First-principles data

orthorhombic V12MoAu3 in #47 | r2SCAN | states at Fermi level with spin-orbit coupling: 1.09 per eV per atom
orthorhombic HfIr6Ga5 in #71 | r2SCAN | states at Fermi level with spin-orbit coupling: 0.26 per eV per atom
monoclinic Mg3Ag2Au4 in #15 | r2SCAN | states at Fermi level with spin-orbit coupling: 0.26 per eV per atom
Hf3NiPt2Al3 in P-62m | r2SCAN | states at Fermi level with spin-orbit coupling: 0.21 per eV per atom | cohesive energy with spin-orbit coupling: 5.83 eV/atom
monoclinic Rb2PaOs3O12 in #5 | r2SCAN | states at Fermi level with spin-orbit coupling: 0.31 per eV per atom
monoclinic Sc6SbSe5 in #12 | r2SCAN | states at Fermi level with spin-orbit coupling: 0.55 per eV per atom
tetragonal La2BiSb4 in #115 | r2SCAN+rVV10 | states at Fermi level with spin-orbit coupling: 0.38 per eV per atom
Mn2IrSi in F-43m | r2SCAN | states at Fermi level with spin-orbit coupling: 0.59 per eV per atom | cohesive energy with spin-orbit coupling: 4.79 eV/atom
hexagonal CaPtAs in #187 | r2SCAN | states at Fermi level with spin-orbit coupling: 0.54 per eV per atom
tetragonal Sc5Co4Sn in #123 | r2SCAN | states at Fermi level with spin-orbit coupling: 0.32 per eV per atom
rhombohedral InHf4S8 in #166 | r2SCAN+rVV10 | states at Fermi level with spin-orbit coupling: 0.31 per eV per atom
CaCu5-type NdIr5 | r2SCAN | states at Fermi level with spin-orbit coupling: 1.07 per eV per atom
orthorhombic La3SnSb in #65 | r2SCAN+rVV10 | states at Fermi level with spin-orbit coupling: 0.35 per eV per atom
ZrPt4Al3 in R-3m | r2SCAN | states at Fermi level with spin-orbit coupling: 0.28 per eV per atom | cohesive energy with spin-orbit coupling: 5.68 eV/atom
rhombohedral YCu2Au4Al in #166 | r2SCAN | states at Fermi level with spin-orbit coupling: 0.36 per eV per atom
tetragonal Sr2CaSn9 in #123 | r2SCAN | states at Fermi level with spin-orbit coupling: 0.23 per eV per atom
monoclinic Sr2MgReN4 in #11 | r2SCAN | states at Fermi level with spin-orbit coupling: 0.16 per eV per atom
Hf3TaNi12 in P4/mmm | r2SCAN | states at Fermi level with spin-orbit coupling: 0.61 per eV per atom | cohesive energy with spin-orbit coupling: 5.42 eV/atom
rhombohedral Y2Ni3Ir in #166 | r2SCAN | states at Fermi level with spin-orbit coupling: 1.08 per eV per atom | cohesive energy with spin-orbit coupling: 5.24 eV/atom
In5Te3 in Cmcm | r2SCAN+rVV10 | states at Fermi level with spin-orbit coupling: 0.34 per eV per atom
cubic TiNiRhSn in #216 | r2SCAN | states at Fermi level with spin-orbit coupling: 0.86 per eV per atom
tetragonal W2Ir3Ga in #123 | r2SCAN | states at Fermi level with spin-orbit coupling: 0.32 per eV per atom
tetragonal Y2Pt4Zn3Al in #115 | r2SCAN | states at Fermi level with spin-orbit coupling: 0.46 per eV per atom | cohesive energy with spin-orbit coupling: 4.59 eV/atom
FeAu in P4/mmm | r2SCAN | states at Fermi level with spin-orbit coupling: 0.56 per eV per atom